Computed values

[LAK on r2SCAN geometries] amorphous form of InGaZnO4, O atom (bonded to 3 In; 2.90 Å from the defect) at interstitial H (charge +1; as a hydroxyl; nearest metals In at 2.4 Å, In at 2.6 Å, Ga at 2.9 Å, In at 3.0 Å and Ga at 3.1 Å) (remark: such values missed their lab check; a learned potential made the glass): ¹⁷O C_Q = 4.62 MHz